First-principles data

Compound  System  Method  Workfunction [eV]
BaGeAs  (11-20)-cut slab, with a thickness of about 9 Å  HSE  3.19